formula & space group & system & method & remark & result & lab value \\
\hline
Ca2TaTiO6 & Fm-3m & on the lattice of Sr2TaTiO6 & DFT (PBE) & - & DOS at E$_{F}$ 0.220 states/eV per atom & - \\
fluorite-type cobalt disilicide & - & - & r2SCAN meta-GGA & - & DOS at E$_{F}$ 0.321 states/eV per atom; Fermi-surface average of v$_{F}$ 7.950 10⁵ m/s; Hill shear modulus 78.13 GPa; Hill Young's modulus E$_{H}$ 207.0 GPa; C$_{11}$ 267.7 GPa; C$_{12}$ 161.7 GPa & Young's modulus 160 GPa, C11 225 GPa (single crystal, 298 K, ultrasonic), C12 138 GPa (single crystal, 298 K, ultrasonic) \\
SnSi$_{2}$ & P6/mmm & - & rSCAN & - & DOS at E$_{F}$ 0.565 states/eV per atom & - \\
Fe5Co2Pd3 & P4/mmm & - & DFT (PBE) & - & DOS at E$_{F}$ 0.814 states/eV per atom; degree of spin polarisation around E$_{F}$ -61.68 %; largest atomic spin magnetic moment 3.054 Bohr magnetons & - \\
CaZrSi2 & Amm2 & - & DFT (PBEsol) & - & DOS at E$_{F}$ 0.473 states/eV per atom; Fermi-surface average of v$_{F}$ 4.101 10⁵ m/s & - \\
FeHfSe & F-43m & uniaxially strained by -1.2% along [111] & DFT (PBEsol) & - & DOS at E$_{F}$ 0.089 states/eV per atom; E$_{strain}$ 1.331 meV atom⁻¹; uniaxial stress (+ tensile, − compressive) -2.247 GPa & - \\
WSO$_{6}$ & P4/mmm & - & DFT (PBE) & - & DOS at E$_{F}$ 0.633 states/eV per atom; Hill shear modulus 119.0 GPa; Hill Young's modulus E$_{H}$ 286.0 GPa; C$_{11}$ 466.9 GPa; C$_{12}$ 24.82 GPa; C$_{13}$ 6.29 GPa & - \\
ZrRu$_{2}$PbO$_{6}$ & P4/mmm & - & DFT (PBEsol) & doubtful & DOS at E$_{F}$ 0.661 states/eV per atom & - \\
NiPtGe$_{2}$ & Pmn2$_{1}$ & uniaxially strained by +1% along [001] & DFT (PBEsol) & - & DOS at E$_{F}$ 0.341 states/eV per atom & - \\
SnSiGe$_{2}$ & P3m1 & - & DFT-LDA & - & DOS at E$_{F}$ 0.090 states/eV per atom & - \\
rock-salt zirconium carbide & - & - & r2SCAN meta-GGA & - & DOS at E$_{F}$ 0.135 states/eV per atom & - \\
Bi$_{2}$HfSrSb$_{4}$ & P4/mmm & +3% (001) biaxial strain, out-of-plane dimension fixed & DFT (PBEsol) & doubtful & DOS at E$_{F}$ 0.556 states/eV per atom & - \\
InBiSb$_{2}$Te$_{6}$ & R3m & - & r2SCAN meta-GGA & - & DOS at E$_{F}$ 0.011 states/eV per atom & - \\
SnGe & P63/mmc & - & DFT-LDA & doubtful & DOS at E$_{F}$ 0.469 states/eV per atom; Fermi-surface average of v$_{F}$ 10.34 10⁵ m/s & - \\
bcc germanium & - & pressurized to 0.5 GPa & SCAN & - & DOS at E$_{F}$ 0.462 states/eV per atom; Fermi-surface average of v$_{F}$ 17.12 10⁵ m/s & - \\
NiFe$_{2}$Cr$_{2}$ & Fmm2 & - & DFT (PBE) & - & DOS at E$_{F}$ 0.906 states/eV per atom; degree of spin polarisation around E$_{F}$ -3.60 %; largest atomic spin magnetic moment 2.447 Bohr magnetons & - \\